Computed values

With HISS, we obtain for CaNa$_2$P$_2$O$_7$ [#2] a calculated maximum gap around the Fermi energy of 7.893 eV and a calculated E$_{gap}$ (HOMO-LUMO) of 7.893 eV.
Experimentally, undoped GaS (P63/mmc) has a band gap of 2.5 eV. Calculations on a substitutional Re impurity at the S site in β-GaS (1 out of 16) with RS-DDH yield a calculated maximum gap around the Fermi energy of 1.462 eV, a calculated E$_{gap}$ (HOMO-LUMO) of 1.462 eV, a total spin magnetic moment of the cell of 3 Bohr magnetons and a maximum atom-resolved spin moment of 2.342 Bohr magnetons.
With DD-r2SCANH, we obtain for a substitutional Te impurity at the In site in wolframite-type VInO$_4$ [#13] (1 out of 4) (remark: doubtful) a calculated maximum gap around the Fermi energy of 2.253 eV.
Calculations on Bi$_2$Sb$_4$S$_2$Te$_7$ [#156] with HSE06+D3(BJ) yield a calculated maximum gap around the Fermi energy of 0.419 eV and a calculated E$_{gap}$ (HOMO-LUMO) of 0.419 eV.